Computed values

Calculations on bond scission in adsorbed TiBr3 yielding TiBr2* + Br* on the Si/Ti-terminated (131) plane of the C54 polymorph of TiSi2 (Miller indices for a < b < c) with rev-vdW-DF2 (remark: this method puts whole depositions too far uphill) yield a ΔE_rxn (species adsorbed separately) of -0.20 eV.
Calculations on Ta diffusion via vacancies in MoSi2 (moly disilicide) in I4/mmm (substitutional on the Mo site, paired with V_Mo) with RPBE on r2SCAN geometries (remark: the same calculation in r2SCAN missed its lab check; may not be converged with the cell's size; a structure wasn't relaxed in its final electronic state; an upper bound) yield an activation energy of diffusion at a fixed vacancy concentration of 5.85 eV.
With LDA on r2SCAN+rVV10 geometries, we obtain for a Wulff-shaped particle of α-PbO2-type (Pbcn) TiO2 (bare, from bulk and surface energies alone) (remark: the same calculation in r2SCAN+rVV10 missed its lab check; probably wrong, as the bulk phases come out in the wrong order) an equivalent sphere diameter above which it is more stable than the rutile (P42/mnm) phase (at that phase's density) of 16 nm.
With HSE06 on r2SCAN+rVV10 geometries, we obtain for Nb-site Sn at the (11-20) 180° domain boundary in R3c LiNbO3 (Y wall, q = -1, defect at rhombohedral fractional coordinates (0.5, 0.5, 0.5) of the non-polar parent, wall area per defect 82 Å²) (remark: not checked against measurements) a ΔE‡ for motion of the undefected domain wall, same area of wall of 0.219 eV.
With RPBE-D3//r2SCAN+rVV10, we obtain for RuO4 adsorbed on bare InP(110) (coverage 0.68 per nm², reacted: split into RuO3 (on In and P) and O (on In and P), 1 Ru-O bond opened) (remark: the same calculation in r2SCAN+rVV10 missed its lab check; other products may be lower) a ΔE_ads, reactive, from the gas phase (exothermic < 0) of -3.26 eV.
With r2SCAN on r2SCAN+rVV10 geometries, we obtain for an O atom (in CH2O2; bonded to C, and to Si of the surface) of reacted HCOOH (inserted into a surface Si-Si bond) on Si(100)-(2×1) with one OH and one H coadsorbed on each dimer in a non-alternating arrangement along the row (coverage 0.85 × 10¹⁴ cm⁻²) (remark: other products may be lower) a Bader charge on O in the ground state of -1.41 e, a final-state partial charge on O from Bader analysis, including the charge of the core hole of -0.82 e and an adsorbate's uptake of Bader electrons in response to core ionisation (overstates the charge transfer) of 0.32.
With r2SCAN+rVV10, we obtain for the reaction [C7H5O]* + Ru(tmm)(CO)3 → [C7H5O]Ru(tmm)(CO)2* + CO (Ru(tmm)(CO)3 = tricarbonyl(trimethylenemethane)ruthenium) at a full inhibitor layer of benzaldehyde (bound by benzaldehyde → C7H5O* + ½ H2; 2.5 per nm²), less one molecule per cell, on clean Ru(0001) (lateral cell area: 1.57 nm²) a qB(reacting O, TS) from Bader charge analysis of -1.15 e, a qB(reacting Ru, TS) from Bader charge analysis of 0.89 e and a qB(reacting C, TS) from Bader charge analysis of 1.08 e.
Calculations on gaseous Ru(SiH2Cl)(C6H6)Cl with ωB97X-D3(BJ) yield an electric dipole moment of 6.55 D.
With r2SCAN meta-GGA, we obtain for a Zn atom (bonded to 4 O; 1.85 Å from the defect) at an O vacancy (charge 0; the missing O was bonded to 1 In, 1 Ga and 1 Zn; nearest metals Ga at 1.6 Å, In at 1.8 Å, Zn at 1.9 Å, Zn at 3.1 Å and Zn at 3.1 Å) in low-density a-InGaZnO4 model with ρ = 5.53 g·cm⁻³ (remark: not checked against measurements; a learned potential made the glass; includes a lasting rearrangement of the glass; with the core hole its sign may differ) a Zn 1s BE shift (initial state only) vs. mean Zn BE of the defect-free film of 0.13 eV and a change in the atom's initial-state Zn 1s binding energy on introducing the defect of 0.34 eV.
Calculations on gaseous TaOF3 (name: trifluorooxotantalum) with ωB97M-V without VV10//ωB97X-D3(BJ) (remark: not checked against measurements) yield a mean static electronic polarizability ⟨α⟩ of 5.67 Å^3.
With PBE0-D3(BJ)//ωB97X-D3(BJ), we obtain for the gas-phase dissociative ionization e⁻ + ZnCl2(NCMe) → ZnCl(NCMe) + Cl⁺ + 2 e⁻ (NCMe: acetonitrile) (remark: not checked against measurements) a minimum energy thermochemically required for the reaction at 0 K of 17.49 eV.
Calculations on HCOO adsorbed on Mo(110) precovered with 10.7 O per nm² (1.12 nm² cell) with r2SCAN+rVV10//rev-vdW-DF2 (remark: the same calculation in rev-vdW-DF2 missed its lab check on clean surfaces; the layer has a lower arrangement that the search missed) yield a reaction energy to form it from the gases H2O, CH4 and H2 of 0.29 eV and a ΔE_ads relative to the clean surface (positive = weaker adsorption) of 0.40 eV.
Calculations on the gas-phase ion-pair formation e⁻ + WCp(CO)2(NO) → WCp(CO)2⁺ + NO⁻ + e⁻ with r2SCAN-D4//ωB97X-D3(BJ) (remark: not checked against measurements; a ground state's spin is unsure) yield a minimum energy thermochemically required for the reaction at 0 K of 11.17 eV.
With rev-vdW-DF2, we obtain for AlCpCl2 adsorbed on Al/Ni-terminated NiAl(110) (remark: this method missed its lab check) an energy of adsorption (negative = exothermic) of -1.67 eV and an energy of formation from Al(s), CH4(g), HCl(g) and H2(g) of 1.99 eV.
Calculations on NH overlayer on Rh(111) (simulation cell of 1.01 nm² in the surface plane) with rev-vdW-DF2 yield a work function at a coverage of 1.0 per nm² of 5.10 eV, an average Bader charge per adsorbate at a coverage of 1.0 nm⁻² of -0.49 e, a work function at a coverage of 4.0 per nm² of 4.18 eV, an average Bader charge per adsorbate at a coverage of 4.0 nm⁻² of -0.51 e, a work function at a coverage of 6.0 per nm² of 3.56 eV and an average Bader charge per adsorbate at a coverage of 6.0 nm⁻² of -0.52 e.
With B2GP-PLYP-D3(BJ)//ωB97X-D3(BJ), we obtain for the gas-phase reaction e + RuO(OH)2 → Ru(OH)2 + O⁺ + 2e (remark: not checked against measurements; a ground state's spin is unsure) a minimum energy thermochemically required for the reaction at 0 K of 18.56 eV.
Calculations on Ge substituting for Se (GeSe) in 2H-tungsten(IV) selenide with r2SCAN+rVV10 (remark: the spin is unsure) yield an unpaired-electron count n_unp at a net charge of -1 of 1, an unpaired-electron count n_unp at a net charge of -2 of 0.0 and a Ge site-projected magnetic moment inside the PAW augmentation sphere, defect charge -1 of 0.26 μ_B.
Calculations on the first transition state in the aqueous oxidation of the Ga-As bond of Ga(OH)2(H2O)-AsH2 (a cluster model of GaAs) by H2O2 (no further explicit waters, etchant at 1 mol/L, multistep oxidation; at this point: Ga-O forms, Ga-O breaks and H transfer) with ωB97M-V/SMD//B3LYP-D4 yield a Wiberg index of the scissile Ga–As bond to the leaving group of 0.98, a q_IAO(central Ga) of 1.05 e, an IAO-derived partial atomic charge on the As being displaced of -0.10 e and a bond order (Wiberg) of the nascent Ga–O bond of 0.26.
With r2SCAN meta-GGA, we obtain for the Σ11(332)[1-10] STGB in bcc Nb (remark: not checked against measurements) a separation work with plain, relaxed crystal surfaces as the final state of 3.93 J m⁻² and an ideal brittle fracture energy of the perfect lattice on the GB planes of 5.01 J m⁻².
With transition-state theory on r2SCAN on r2SCAN+rVV10 geometries, we obtain for one HF molecule in a-SiO2 with a low mass density (remark: not checked against measurements; the glass is a bond-switching model; may hold only below about 10^4 Pa; uncertain by an order of magnitude or more; a real film may be far more permeable; in some cells one of the path's saddles is unconfirmed, so the barrier may be too low, or a lower path may be missing) a decadic logarithm of the gas permeability coefficient in mol/(m s Pa), low-concentration limit, 25 °C, median of 5 model cells of -12.5.
With ωB97M-V/SMD//B3LYP-D4, we obtain for the aqueous Si(OSiH3)2F-OSiH3 + H2O2 reaction (Si–O cleaved, etchant O–O bond preserved, SiO2 cluster model) (explicit solvation by 3 further H2O, 1 mol dm⁻³ etchant, by an associative mechanism) (remark: this method missed its lab check) a reactant-complex free energy at 25 °C, referenced to the free reactants of 30.8 kJ/mol, a ΔG for forming the first intermediate, an adduct, from the separate reactants at 25 °C of 58.9 kJ/mol, a TS2 free energy referenced to the free reactants (H-transfer step, T = 25 °C) of 78.7 kJ/mol, a relative free energy at 25 °C of the adduct formed as the second intermediate, with the sum of the isolated reactants set to zero of 78.5 kJ/mol, a G_rel of the 3rd TS (Si-O bond-breaking step, T = 25 °C, zero at isolated reactants) of 80.2 kJ/mol and a Gibbs free energy of the product complex relative to the separated reactants at 25 °C of 60.7 kJ/mol.
With transition-state theory on rev-vdW-DF2//r2SCAN+rVV10, we obtain for the reaction O-[C6H11]* + HfCp(NMe2)3 → O-Hf(C5H5)(NMe2)2* + [C6H11]NMe2 (HfCp(NMe2)3 = (cyclopentadienyl)tris(dimethylamido)hafnium) at a full inhibitor layer of 3-hexyne (bound by hexyne + H* → C6H11*; 2.5 per nm²), less one molecule per cell, on amorphous HfO2 with 6.7 OH per 100 Å² of surface (in-plane cell area 1.19 nm², pressure of the gas 10 Pa) (remark: not checked against measurements; an unconfirmed saddle; one patch of a glass that a learned potential made; with estimated vibrations) a log10 of the net rate per site in s⁻¹ at 150 °C, ignoring competing reactions of -12.9, a log10 of the net rate per site in s⁻¹ at 250 °C, ignoring competing reactions of -11.2 and a log10 of the net rate per site in s⁻¹ at 350 °C, ignoring competing reactions of -10.0.
With transition-state theory on rev-vdW-DF2//r2SCAN+rVV10, we obtain for the reaction Ru(tmm)(CO)3 → Ru(tmm)(CO)2* + CO (Ru(tmm)(CO)3 = tricarbonyl(trimethylenemethane)ruthenium) at a full inhibitor layer of butanethiol (bound by BuSH + OH* → C4H9S* + H2O; 3.0 per nm²) on hydroxylated monoclinic ZrO2(-111) facet bearing 4.5 bridging OH groups per square nanometer (in-plane cell area 1.33 nm², pressure of the gas 10 Pa) (remark: not checked against measurements; a spectator ligand has slipped on or left its metal; an unconfirmed saddle; the separated products may be too high; with estimated vibrations) a log10 of the net rate per site in s⁻¹ at 150 °C, ignoring competing reactions of -16.9, a log10 of the net rate per site in s⁻¹ at 250 °C, ignoring competing reactions of -13.7 and a log10 of the net rate per site in s⁻¹ at 350 °C, ignoring competing reactions of -11.6.
Calculations on H_O substitutional defect at the 180° DW on (21-30) in wz-ZnO (IDB* inversion domain boundary, kinks every 2½ unit cells, wall step by motion of these kinks, defect charge +1, 1 defect per 89 Å² of wall) with r2SCAN on r2SCAN+rVV10 geometries (remark: not checked against measurements; uncorrected for its images' field, which can attract the wall) yield an easier-direction activation barrier for a domain-wall step across the defect of 0.267 eV, a barrier to the wall stepping through the defect in the less favorable direction of 0.268 eV, a ΔE_barrier for the DW to pass the defect, overall, easier direction of 0.751 eV and a highest overall energy barrier for domain-wall motion past the defect in the harder direction of 0.763 eV.
Calculations on the aqueous scission of the scandium–oxygen bond in Sc(OH)F(H2O)-OSc(OH)2(H2O) (a molecular model for Sc2O3) by HF in the presence of H3O⁺ (microsolvated by 3 additional H2O, c(preassociated etchant) = 1 mol/L, entering ligand first adds to the metal center) with LC-ωPBE-D3(BJ)/SMD//B3LYP-D4 (remark: this method missed its lab check; includes the metal's uptake of water; the metal may hold too few waters; forms with a further bridge, which can be much lower, were left out) yield a reactant-complex free energy at 25 °C, referenced to the free reactants of -143.1 kJ/mol, a Gibbs energy of activation Δ‡G for TS1 measured from the isolated reactants (formation of the Sc-F bond, 25 °C) of -136.2 kJ/mol, a Gibbs free energy of the intermediate (bond intact, new non-water ligand on the metal) relative to the separated reactants at 25 °C of -189.4 kJ/mol, a ΔG‡(TS2) with respect to the separated reactants for Sc–O bond scission at 25 °C of -141.7 kJ/mol and a Gibbs free energy of the product complex relative to the separated reactants at 25 °C of -171.9 kJ/mol.
Calculations on S at a substitutional site (SCo) in α-cobalt metal with RPBE (remark: this method missed its lab check) yield a relaxation volume of 1.3 Å^3, a biaxial strain coefficient of the formation energy, (001) plane, tensile strain positive of -37 meV/% and a ∂E_form/∂ε for [100] uniaxial loading with free lateral relaxation, tensile strain positive of -10 meV/%.
With BEEF-vdW on rev-vdW-DF2 geometries, we obtain for an ordered monolayer of the phosphonic acid C18H39O3P (R-PO(OH)2 → RPO3* + H2, R = octadecyl) on clean Cu(100) (remark: this kind of calculation missed its lab check) a SAM packing density with the lowest energy per adsorbate (3.94 vs 4.51 vs 5.26) of 3.94 molecules/nm².
With HSE06-D3(BJ)//r2SCAN+rVV10, we obtain for the reaction La* + 3 F* + HBr(g) → La vacancy + LaF2Br(g) + HF(g) at a top La atom (originally bonded to 9 F) on LaF3(0001) (1.33 nm² cell) (remark: r2SCAN+rVV10 missed its lab check on which materials etch) an overall reaction energy, normalized per atom removed of 5.72 eV.
With transition-state theory on optB88-vdW//r2SCAN+rVV10, we obtain for the reaction MoCl5 → MoCl4* + Cl* at a full inhibitor layer of aniline (bound by aniline → C6H6N* + ½ H2; 3.4 per nm²) on bare WC(0001), ending in W (in-plane cell area 0.88 nm², pressure of the gas 10 Pa) (remark: not checked against measurements; each molecule is taken to wait as the bound ion; from a constrained structure, not a true saddle; other bonds change too; the adsorbed precursor is ionized, so this holds only at about one per cell; the top may be a constrained point on the way into the layer; with estimated vibrations) a log10 of the net rate per site in s⁻¹ at 250 °C, ignoring competing reactions of 2.3, a log10 of the net rate per site in s⁻¹ at 400 °C, ignoring competing reactions of 3.9 and a log10 of the net rate per site in s⁻¹ at 550 °C, ignoring competing reactions of 4.0.
Calculations on the reaction F(g) → F(surface) on RuAl (110) surface, bare before adsorption, with 4.0 × 10¹⁴ F atoms/cm² adsorbed (lateral cell area of 1.00 nm²) with r2SCAN+rVV10 (remark: this method missed its lab check; a rebuilt layer, which a real surface needn't reach; r2SCAN+rVV10's magnetism here may be an artefact) yield an average ΔE of reaction over the coverage range from zero to the present coverage of -4.84 eV.
Calculations on the reaction Si-CH3 + NH3 → Si-NH2 + CH4 of one molecule with one Si-CH3 bond in hydrogenated amorphous silicon carbon nitride (SiCN:H) with 39 at.% H (model composition Si36N22C28H54) (single site chosen for a low-energy product: bond length 1.85 Å, Si under attack with 2 N and 2 C neighbors, departing C with 3 H and 1 Si neighbors and angles to the bond of 108°, 110° and 114°) with r2SCAN+rVV10 (remark: this method missed its lab check on reaction energies; the glass is a bond-switching model) yield a reaction energy E_rxn (w.r.t. the isolated molecule and bare glass, by-product outgassed, negative if downhill) of -1.02 eV.
Calculations on w-AlN:B with B at 20.8% of cation sites (0 GPa, Al38B10N48 quasirandom supercell, single configuration, one polar domain) with GGA-PBEsol (remark: the same calculation in r2SCAN+rVV10 missed its lab check) yield a piezoelectric charge coefficient (d33) of 4.3 pm/V, a piezoelectric charge coefficient (d31) of -1.8 pm/V, a piezoelectric charge coefficient (d15) of -1.7 pm/V and an effective thin-film piezoelectric constant d33,f, clamped in plane, along c of 3.17 pm/V.